According to r2SCAN, SnSrS3 in Pnma has a wavenumber of the highest-lying longitudinal polar phonon of 343 cm-1.
At the r²SCAN and HSE06 level, Mg2ScCr3S8 in R-3m shows a wavenumber of the highest-lying longitudinal polar phonon of 419 cm-1.